Calculations on ScNbO4 [Pnc2] with r²SCAN yield a lattice constant a of 5.114 Å, a lattice constant b of 4.818 Å, a lattice constant c of 5.712 Å, a density of 4.763 g/cm³, a mean distance to the nearest neighbour of 1.939 Å and a mean distance from Nb to its 6 nearest neighbours of 2.020 Å. Calculations on BaMn2Al9 [P6/mmm] with SevenNet-0 (machine-learned potential) yield an elastic constant C44 of 30.34 GPa and a Poisson's ratio (Hill average) of 0.361. With r²SCAN, we obtain for LaCoIrGe2 [I-4m2] a density of states within about 0.4 eV of the Fermi level of 0.543 states/eV per atom. With r²SCAN, we obtain for Pb substituting for Sb in Mn2Ni9Sb [P4/mmm] (1 in 4) a density of states within about 0.4 eV of the Fermi level of 0.593 states/eV per atom, a spin polarisation near the Fermi level of -28.96 %, a net spin moment of the cell of 47.86 μB and a largest spin moment on one atom of 3.656 μB. With optB88-vdW, we obtain for W2TiSi2C5 [P3m1, #156] a density of states within about 0.4 eV of the Fermi level of 0.441 states/eV per atom. With r²SCAN, we obtain for neutral V_Sr (next to 6 Ba and 6 Sr) in Ba2Sr7 [P-31m, #162] (27-atom supercell) (remark: doubtful: the moment doesn't fit the electron count, so bands are partly filled on this k-mesh) a net spin moment of the cell of 9 μB and a largest spin moment on one atom of 0.391 μB. Calculations on ordered Al0.5In1.5Se5 [P1, #1] with r2SCAN+D3(BJ) yield a mean electron effective mass of 0.37 m_e. With B3LYP, we obtain for P_As (next to 4 Ga) in ordered In0.5Ga0.5As0.5Sb0.5 [P-4m2, #115] (1-in-8 replacement) a theoretical widest gap near the Fermi level of 0.462 eV and a theoretical gap between filled and empty levels of 0.462 eV.